r²SCAN predicts that a Zn atom (bonded to 4 O at 1.87 to 2.42 Å) in amorphous InGaZnO4 of low density (4.75 g/cm³) (defect-free, quenched sample 7) (remark: such values missed their lab check; a learned potential made the glass) has a ⁶⁷Zn quadrupole coupling C_Q (eQV_zz/h) of 47.6 MHz and an asymmetry parameter η of the electric field gradient tensor of 0.50.
LAK on r²SCAN geometries gives a Zn atom (bonded to 4 O; 3.38 Å from the defect) at an O vacancy (charge 0; the missing O was bonded to 3 In; nearest metals In at 1.8 Å, In at 1.9 Å, In at 2.3 Å, Zn at 3.1 Å and Zn at 3.2 Å) in amorphous In-Zn mixed oxide with a molar In-to-Zn ratio of 1:5 (remark: such values missed their lab check; a learned potential made the glass) a ⁶⁷Zn quadrupole coupling C_Q (eQV_zz/h) of 26.4 MHz.